Simulation summary

HSE06 hybrid DFT run on ErZnAsO (space group P4/nmm, No. 129), (1 0 2) slab, ZnO-terminated, with As beneath, from the bulk band edges (remark: 4f levels left out) finished: EA = 2.68 eV
r2SCAN meta-GGA run on copper niobium oxide (CuNb3O8) (space group P2_1/c, No. 14), (0 0 1) slab, O-terminated, with O beneath, from the bulk band edges finished: EA = 5.75 eV
HSE06 hybrid DFT run on Ba4GeSiS8 (space group Pmc2_1, No. 26), (0 1 0) slab, Ba-terminated, with 2 S beneath, from the bulk band edges finished: EA = 1.59 eV
HSE06 hybrid DFT run on barium palladium fluoride (BaPdF5) (space group C2/c, No. 15), (1 0 -2) slab, terminated by 2 F, with BaPdF beneath, from the bulk band edges finished: EA = 4.44 eV